Calculated properties

compound & case & method & remark & result \\
\hline
amorphous HfO2 with 6.7 OH per nm² & reaction O-H* + HfCp(NMe2)3 → O-Hf(C5H5)(NMe2)2* + HNMe2 (HfCp(NMe2)3 = (cyclopentadienyl)tris(dimethylamido)hafnium) at a full inhibitor layer of 1-hexyne (bound by BuCCH + OH* → C6H9* + H2O; 5.0 per nm²), less one molecule per cell,, 1.19 nm² cell, gas at 10 Pa & transition-state theory on ωB97M-V//r2SCAN+rVV10 & not checked against measurements; from a constrained structure, not a true saddle; one patch of a glass that a learned potential made; the final products' energy is unknown; with estimated vibrations & log₁₀ of the net reaction rate per surface site (s⁻¹) at 150 °C, side reactions ignored -34.0; log₁₀ of the net reaction rate per surface site (s⁻¹) at 250 °C, side reactions ignored -28.9; log₁₀ of the net reaction rate per surface site (s⁻¹) at 350 °C, side reactions ignored -25.4 \\
amorphous Si3N4 with 4.3 NH2 and 4.3 NH per nm² & reaction [C6H5O]* + HfCl4 → Cl* + [C6H5O]HfCl3 at a full inhibitor layer of phenol (bound by phenol → C6H5O* + H*; 1.7 per nm²), 1.16 nm² cell, gas at 10 Pa & transition-state theory on r2SCAN+rVV10 & not checked against measurements; its edge-sharing tetrahedra may be unusually reactive; one patch of a glass that a learned potential made; the slab has a lower form; with estimated vibrations & log₁₀ of the net reaction rate per surface site (s⁻¹) at 150 °C, side reactions ignored -12.4; log₁₀ of the net reaction rate per surface site (s⁻¹) at 250 °C, side reactions ignored -7.5; log₁₀ of the net reaction rate per surface site (s⁻¹) at 350 °C, side reactions ignored -4.2 \\
methylated amorphous SiO$_2$ as a model for SiOCH, with 2.8 Si–CH$_3$ nm⁻² and 1.4 OH nm⁻² & reaction [C4H9O3P]H* + Ru(EtCp)(dmpd) → [C4H9O3P]Ru(EtCp)* + Hdmpd (Ru(EtCp)(dmpd) = (2,4-dimethylpentadienyl)(ethylcyclopentadienyl)ruthenium) at a full inhibitor layer of butylphosphonic acid (bound by BuPO3H2 + OH* → PC4H10O3* + H2O; 0.7 per nm²), cell footprint 1.45 nm², gas pressure set to 10 Pa & transition-state theory on rev-vdW-DF2//r2SCAN+rVV10 & not checked against measurements; from a constrained structure, not a true saddle; one patch of a glass that a learned potential made; the slab may have a lower form; the top may be a constrained point on the way into the layer; with estimated vibrations & log₁₀ of the net reaction rate per surface site (s⁻¹) at 150 °C, side reactions ignored -11.7; log₁₀ of the net reaction rate per surface site (s⁻¹) at 250 °C, side reactions ignored -9.7; log₁₀ of the net reaction rate per surface site (s⁻¹) at 350 °C, side reactions ignored -8.3 \\
bare Ru(0001) & reaction HfCp(NMe2)3 → C11H22HfN3* + H* (by C-H scission; HfCp(NMe2)3 = (cyclopentadienyl)tris(dimethylamido)hafnium) at a full inhibitor layer of benzenethiol (bound by PhSH → C6H5S* + ½ H2; 1.9 per nm²), less one molecule per cell,, 1.57 nm² cell, gas at 10 Pa & transition-state theory on r2SCAN+rVV10 & not checked against measurements; an unconfirmed saddle; assumes that the H is carried off; the inhibitors move aside, over an unknown barrier; with estimated vibrations & log₁₀ of the net reaction rate per surface site (s⁻¹) at 150 °C, side reactions ignored 4.1; log₁₀ of the net reaction rate per surface site (s⁻¹) at 250 °C, side reactions ignored 4.1; log₁₀ of the net reaction rate per surface site (s⁻¹) at 350 °C, side reactions ignored 4.0 \\
W (110), bare & reaction Hf(NMe2)4 → C8H23HfN4* + H* (by C-H scission; Hf(NMe2)4 = tetrakis(dimethylamido)hafnium) at a full inhibitor layer of benzenethiol (bound by PhSH → C6H5S* + ½ H2; 2.0 per nm²), less one molecule per cell,, cell footprint 1.48 nm², gas pressure set to 10 Pa & transition-state theory on r2SCAN+rVV10 & not checked against measurements; assumes that the H is carried off; with estimated vibrations & log₁₀ of the net reaction rate per surface site (s⁻¹) at 150 °C, side reactions ignored 4.1; log₁₀ of the net reaction rate per surface site (s⁻¹) at 250 °C, side reactions ignored 4.1; log₁₀ of the net reaction rate per surface site (s⁻¹) at 350 °C, side reactions ignored 4.0 \\
Cu (111), bare & reaction [C4H9S]* + SiH(NMe2)3 → NMe2* + [C4H9S]SiH(NMe2)2 (SiH(NMe2)3 = tris(dimethylamino)silane) at a full inhibitor layer of butanethiol (bound by BuSH → C4H9S* + ½ H2; 6.1 per nm²), cell footprint 1.48 nm², gas pressure set to 10 Pa & transition-state theory on optB88-vdW//r2SCAN+rVV10 & not checked against measurements; a surface atom is drawn up, over an unknown barrier; an inhibitor lifts off the surface, over an unknown barrier; from a constrained structure, not a true saddle; the final products' energy is unknown; with estimated vibrations & log₁₀ of the net reaction rate per surface site (s⁻¹) at 150 °C, side reactions ignored -51.3; log₁₀ of the net reaction rate per surface site (s⁻¹) at 250 °C, side reactions ignored -41.9; log₁₀ of the net reaction rate per surface site (s⁻¹) at 350 °C, side reactions ignored -35.5 \\
Ir (111), bare & reaction Ru(tmm)(CO)3 → C7H5O3Ru* + H* (by C-H scission; Ru(tmm)(CO)3 = tricarbonyl(trimethylenemethane)ruthenium) at a full inhibitor layer of aniline (bound by aniline → aniline*; 1.3 per nm²), cell footprint 1.59 nm², gas pressure set to 10 Pa & transition-state theory on optB88-vdW//r2SCAN+rVV10 & not checked against measurements; other bonds change too; with estimated vibrations & log₁₀ of the net reaction rate per surface site (s⁻¹) at 150 °C, side reactions ignored 4.2; log₁₀ of the net reaction rate per surface site (s⁻¹) at 250 °C, side reactions ignored 4.2; log₁₀ of the net reaction rate per surface site (s⁻¹) at 350 °C, side reactions ignored 4.1 \\
bare (100) face of TiN & reaction [C6H6N]* + Cu(dmap)2 → dmap* + [C6H6N]Cu(dmap) (Cu(dmap)2 = bis(1-dimethylamino-2-propoxo)copper) at a full inhibitor layer of aniline (bound by aniline → C6H6N* + ½ H2; 4.5 per nm²), cell footprint 1.78 nm², gas pressure set to 10 Pa & transition-state theory on rev-vdW-DF2//r2SCAN+rVV10 & not checked against measurements; from a constrained structure, not a true saddle; its electronic state is in doubt; the final products' energy is unknown; with estimated vibrations & log₁₀ of the net reaction rate per surface site (s⁻¹) at 150 °C, side reactions ignored -62.6; log₁₀ of the net reaction rate per surface site (s⁻¹) at 250 °C, side reactions ignored -51.2; log₁₀ of the net reaction rate per surface site (s⁻¹) at 350 °C, side reactions ignored -43.5 \\
Si(100)-(2×1):Cl with one Cl per dimer atom & reaction Cl* + Hf(NEtMe)4 → NEtMe* + HfCl(NEtMe)3 (Hf(NEtMe)4 = tetrakis(ethylmethylamido)hafnium), cell footprint 1.18 nm², gas pressure set to 10 Pa & transition-state theory on HSE06-D3(BJ)//r2SCAN+rVV10 & r2SCAN+rVV10 missed its lab check on sticking probabilities; a lower path may exist; an electron probably moves on adsorption; crowded by its periodic images & log₁₀ of the net reaction rate per surface site (s⁻¹) at 150 °C, side reactions ignored -13.6; log₁₀ of the net reaction rate per surface site (s⁻¹) at 250 °C, side reactions ignored -12.0; log₁₀ of the net reaction rate per surface site (s⁻¹) at 350 °C, side reactions ignored -10.9; log₁₀ of the net reaction rate per surface site (s⁻¹) at 450 °C, side reactions ignored -10.0 \\
a-MoO$_3$ with 4.1 OH/nm² (Mo native oxide model) & reaction O-[C4H12NSi]* + MoCl5 → O-MoCl4* + [C4H12NSi]Cl at a full inhibitor layer of bis(dimethylamino)dimethylsilane (bound by SiMe2(NMe2)2 + H* → SiC4H12N* + C2H7N; 2.0 per nm²), cell footprint 1.46 nm², gas pressure set to 10 Pa & transition-state theory on r2SCAN+rVV10 & not checked against measurements; a structure isn't fully relaxed; one patch of a glass that a learned potential made; with estimated vibrations & log₁₀ of the net reaction rate per surface site (s⁻¹) at 250 °C, side reactions ignored -2.0; log₁₀ of the net reaction rate per surface site (s⁻¹) at 400 °C, side reactions ignored -1.9; log₁₀ of the net reaction rate per surface site (s⁻¹) at 550 °C, side reactions ignored -1.7 \\
amorphous Al2O3 with 7.2 OH per nm² & reaction O-H* + MoO2Cl2 → O-MoO2Cl* + HCl at a full inhibitor layer of octylphosphonic acid (bound by OctPO3H2 → OctPO3H2*; 4.5 per nm²), less one molecule per cell,, 1.11 nm² cell, gas at 10 Pa & transition-state theory on ωB97M-V//r2SCAN+rVV10 & not checked against measurements; from a constrained structure, not a true saddle; one patch of a glass that a learned potential made; the reference layer relaxed to a lower form; the slab has a lower form; the top may be a constrained point on the way into the layer; with estimated vibrations & log₁₀ of the net reaction rate per surface site (s⁻¹) at 250 °C, side reactions ignored -1.6; log₁₀ of the net reaction rate per surface site (s⁻¹) at 400 °C, side reactions ignored -1.3; log₁₀ of the net reaction rate per surface site (s⁻¹) at 550 °C, side reactions ignored -1.1 \\
Mo (110), bare & reaction [C5H14NSi]* + Ta(NtBu)(NMe2)3 → NMe2* + [C5H14NSi]Ta(NtBu)(NMe2)2* (Ta(NtBu)(NMe2)3 = (tert-butylimido)tris(dimethylamido)tantalum) at a full inhibitor layer of (dimethylamino)trimethylsilane (bound by SiMe3(NMe2) → SiC5H14N* + ½ H2; 2.0 per nm²), cell footprint 1.54 nm², gas pressure set to 10 Pa & transition-state theory on optB88-vdW//r2SCAN+rVV10 & not checked against measurements; an unconfirmed saddle; the product can fall back, so it assumes a further step that takes 1 s; with estimated vibrations & log₁₀ of the net reaction rate per surface site (s⁻¹) at 150 °C, side reactions ignored -22.0; log₁₀ of the net reaction rate per surface site (s⁻¹) at 250 °C, side reactions ignored -19.0; log₁₀ of the net reaction rate per surface site (s⁻¹) at 350 °C, side reactions ignored -18.1 \\